Calculated properties

KAs(N3) (P-42m, tetragonal) / r²SCAN+rVV10 / density ρ: 2.49 g/cc / formation energy ΔEcp relative to the most competing phases: 246 meV/atom / E_coh: 3.69 eV atom⁻¹
Cs3AuSe2 (R-3c) / PBE / density ρ: 4.53 g/cc / formation energy ΔEcp relative to the most competing phases: -62 meV/atom / E_coh: 2.74 eV atom⁻¹
ThIrAs (F-43m, cubic) / PBE / density ρ: 11.65 g/cc / E_coh: 6.39 eV atom⁻¹ / density of states at the Fermi level: 0.05 per eV per atom
RbTl3Br4 (Pm-3m, cubic), NSP calculation / r²SCAN+rVV10 / density ρ: 5.74 g/cc / E_coh: 2.91 eV atom⁻¹
ZnMnF6 (R-3, rhombohedral) / r²SCAN / density ρ: 4.16 g/cc / formation energy ΔEcp relative to the most competing phases: -84 meV/atom / E_coh: 3.90 eV atom⁻¹
TlTe3 (P4/mbm, tetragonal) / r²SCAN+rVV10 / density ρ: 7.53 g/cc / formation energy ΔEcp relative to the most competing phases: 62 meV/atom / E_coh: 2.54 eV atom⁻¹ / density of states at the Fermi level: 0.48 per eV per atom
CaPb2F6 (I4/mmm, tetragonal) / r²SCAN / density ρ: 6.56 g/cc / formation energy ΔEcp relative to the most competing phases: 20 meV/atom / E_coh: 4.54 eV atom⁻¹
Cs2Sn3Se7 (C2, monoclinic) / r²SCAN+rVV10 / density ρ: 4.80 g/cc / formation energy ΔEcp relative to the most competing phases: 58 meV/atom / E_coh: 3.30 eV atom⁻¹; vs measured: Cs2Sn3Se7 (monoclinic, C2/c): density 3.57 g/cm³ (single crystal, directly measured, not X-ray density)
Li2MgGeO4 (I-4m2, tetragonal) / r²SCAN / density ρ: 4.21 g/cc / E_coh: 4.79 eV atom⁻¹
Ni4SiSe (I4/mmm) / r²SCAN+rVV10 / density ρ: 7.45 g/cc / E_coh: 4.96 eV atom⁻¹ / density of states at the Fermi level: 0.402 per eV per atom
LuThPd2 (Amm2, orthorhombic) / r²SCAN / density ρ: 11.32 g/cc / formation energy ΔEcp relative to the most competing phases: -11 meV/atom / E_coh: 5.49 eV atom⁻¹ / density of states at the Fermi level: 0.76 per eV per atom
RbBiHgF6 (P-6, hexagonal) / r²SCAN / density ρ: 7.61 g/cc / formation energy ΔEcp relative to the most competing phases: 5 meV/atom / E_coh: 3.35 eV atom⁻¹
UVN2 (Pnma, orthorhombic) / PBE / density ρ: 11.47 g/cc / formation energy ΔEcp relative to the most competing phases: -71 meV/atom / E_coh: 6.85 eV atom⁻¹ / density of states at the Fermi level: 0.70 per eV per atom
Rb2PtS2 (Immm, orthorhombic) / r²SCAN+rVV10 / density ρ: 5.54 g/cc / formation energy ΔEcp relative to the most competing phases: -117 meV/atom / E_coh: 3.89 eV atom⁻¹
VFeIrBe (F-43m, cubic) / r²SCAN / density ρ: 11.26 g/cc / E_coh: 5.47 eV atom⁻¹ / density of states at the Fermi level: 0.06 per eV per atom
SrCuCrS3 (Cmcm, orthorhombic) / r²SCAN / density ρ: 4.43 g/cc / formation energy ΔEcp relative to the most competing phases: 48 meV/atom / E_coh: 4.30 eV atom⁻¹
Cs3AgSn4 (Cmcm, orthorhombic), NSP calculation / r²SCAN / density ρ: 4.58 g/cc / E_coh: 2.54 eV atom⁻¹
HfPt3 (P6_3/mmc, hexagonal) / PBE / density ρ: 19.28 g/cc / formation energy ΔEcp relative to the most competing phases: 31 meV/atom / E_coh: 6.80 eV atom⁻¹ / density of states at the Fermi level: 0.17 per eV per atom
Ta3PdS (P4/nmm, tetragonal) / PBE / density ρ: 12.80 g/cc / formation energy ΔEcp relative to the most competing phases: 50 meV/atom / E_coh: 6.72 eV atom⁻¹ / density of states at the Fermi level: 0.62 per eV per atom
RbV2HSe2 (P4/mmm, tetragonal) / r²SCAN+rVV10 / density ρ: 4.88 g/cc / formation energy ΔEcp relative to the most competing phases: -89 meV/atom / E_coh: 4.08 eV atom⁻¹
GdAu (Cmcm) / r²SCAN / density ρ: 12.01 g/cc / density of states at the Fermi level: 0.618 per eV per atom
Tm3Cu4Ge4 (Immm, orthorhombic) / PBE / density ρ: 9.17 g/cc / formation energy ΔEcp relative to the most competing phases: -37 meV/atom / density of states at the Fermi level: 0.21 per eV per atom
BaSi3O7 (C2, monoclinic) / r²SCAN / density ρ: 3.62 g/cc / formation energy ΔEcp relative to the most competing phases: 81 meV/atom / E_coh: 6.32 eV atom⁻¹
Fe2ClF5 (Imm2, orthorhombic) / r²SCAN+rVV10 / density ρ: 3.64 g/cc / formation energy ΔEcp relative to the most competing phases: 47 meV/atom / E_coh: 4.30 eV atom⁻¹